hexagonal In4O4SeS in #187
functional: PBE0
computed smallest direct gap: 0.732 eV

tetragonal Ge2BC2 in #139
functional: r²SCAN
formation energy: 0.95 eV/atom